When the point defect Se(Te) in a sheet of Li₂TeI₆ (on 1 of 7 sublattice sites) is calculated with r2SCAN meta-GGA (remark: doubtful: it includes the strain energy of another functional's geometry), the energy of substitution is 1.1 eV.

We ran PBEsol+DMFT on RbMnO₂ (space group P1̄) (remark: not the ground state) and found that its long-time d-shell moment in the paramagnet (maximum over sites) is 3.884 μ_B and its maximum instantaneous local moment of a d shell is 3.969 μ_B.

We ran r²SCAN+D3(BJ)-ATM+SOC on As substituting for Sb (site 3 of 4) in HgGa4Sb4Te (space group R3m) (1 in 16) (remark: doubtful: it includes the strain energy of another functional's geometry) and found that its energy of substitution is -0.2 eV.

We ran DFT (PBEsol) on the (100) surface of SrTe2 (space group I4/mcm) (10.4 Å film) and found that its calculated band gap is 1.0 eV.